## (010) AlInTe3 surface [P2_1/c, No. 14], 4.1 Å film
PBEsol results
calculated band-gap energy: 1.48 eV

## (110) HgRbBr3 surface [C2/m, No. 12], 8.3 Å film
r²SCAN results
calculated band-gap energy: 2.96 eV